DFT results

Compound  Space group  System  Functional  Remark  Result
GeAs  I4mm  -  GGA-PBEsol  -  volume 19.9 Å³ per atom
Ti2W3CN4  P3m1, #156  -  WC  -  density of states within about 0.2 eV of the Fermi level 0.402 states/eV per atom
CsBa2TaO5  Immm, #71  -  HSE06+BSE  -  binding energy of the lowest direct exciton 0.731 eV; energy of the lowest bright exciton 4.330 eV; refractive index at 589 nm with excitons 2.135
HfRhNiCu  Pmmm, #47  biaxially strained by +1.6% in the (001) plane, cell otherwise fixed  DFT-LDA  -  calculated band gap 0.00 eV
Ag4SiGeO6  Cm  -  r²SCAN  -  density 6.335 g/cm³; mean distance to the nearest neighbour 1.870 Å; lattice constant a 6.480 Å; lattice constant b 9.682 Å; lattice constant c 5.874 Å; β of the conventional cell 116.7 °
Lu (lutecium)  P63/mmc, #194  under biaxial strain of +1% in the (11-20) plane  PET-OMat-S (machine-learned potential)  -  energy relative to the unstrained cell 1.462 meV/atom; mean in-plane stress, positive in tension 0.801 GPa
CaMgTl2Br3Cl3  P1, #1  -  HSE  doubtful: it includes the strain energy of another functional's geometry  energy of mixing from CaMgTl2Cl6 and CaMgTl2Br6 in the R-3 structure -2.455 meV/atom
K4ZnSb2  R-3m  -  HSE  -  elastic constant C33 33.82 GPa; elastic constant C44 2.51 GPa; Poisson's ratio (Hill average) 0.309; longitudinal speed of sound in a polycrystal 2.862 km/s; transverse speed of sound in a polycrystal 1.505 km/s; elastic Debye temperature 142.4 K